Computed values

formula	symmetry	functional	calculated band gap [eV]
TiCu2	Cmcm	HSE06	0.0